Co5SiB2 [I4/mcm], (111) surface by r2SCAN => surface energy γ 2.53 J/m2
monoclinic O8Te2Zr [C2/m, #12] by HSE06 => calculated Eg (direct) 3.26 eV, calculated Eg (with SOC) 3.22 eV